First-principles data

When a rocksalt-structured SrO/BaO superlattice with (111) interfaces (period of 1 + 1 cation planes, relaxed to zero stress) is calculated with LDA (remark: not checked against measurements), the energy relative to 0.5 rock-salt SrO + 0.5 rock-salt BaO is 41.7 meV per formula unit.